Mo(CO)₆ on the clean TiN(111) surface, Ti-terminated (coverage 1.08 per nm², intact) was studied in vdW-DF2, where its shortest bond from adsorbate Mo to surface Ti equals 2.75 Å.

Mo(CO)₆ on unpassivated, bare Ti(0001) (coverage 0.84 per nm², intact) was studied in rev-vdW-DF2 (remark: the program warned about an electronic state; at best metastable, as a reacted form is lower in r2SCAN+rVV10), where its shortest bond from adsorbate Mo to surface Ti equals 2.70 Å.